Calculated properties

## P-6m2 ZrTe(11-20) on C2/c ZnSiO3(110), fit 2
r2SCAN+rVV10 with HSE06 band edges results
remark: this method failed a lab check: a barrier's change between two metals on one substrate
electron injection barrier: 0.505 eV
hole injection barrier: 5.04 eV

## orthorhombic Y3Ge4(001)/monoclinic Nb2O5(100) stack
r2SCAN+rVV10 results
remark: this method failed a lab check: work of separation
work of separation W_sep: 1.76 J/m^2

## PtTe2 on Mo0.75W0.25Se2
r2SCAN+rVV10 with HSE06 band edges results
remark: this method failed a lab check: barrier for holes
VBO (Mo0.75W0.25Se2 relative to PtTe2): -0.975 eV

## Ni(111) deposited on polar orthorhombic hafnia-type HfO2(100)
r2SCAN+rVV10 results
remark: this method failed a lab check: a work of adhesion's change between two substrates
work of separation W_sep: 1.42 J/m^2
interfacial work of adhesion (bounded above by 2γ of the metal): 1.42 J/m^2
wetting angle θ: 115 °